Calculated properties

Within r2SCAN+D3(BJ), Nb₄VSe₈ [P6₃/mmc, #194] is found to have a theoretical bandgap of 0.0 eV.
Within PBEsol, Li₃TaSe₂Te₂ [Cmm2, #35] is found to have a mass density of 3.979 g/cm^3, a mean nearest-neighbor separation of 2.518 angstrom, a unit-cell parameter a of 8.633 angstrom, a lattice parameter b of 9.345 angstrom, a c lattice constant of 6.362 angstrom and an avg. NN distance at the Li site (6 neighbors) of 2.852 angstrom.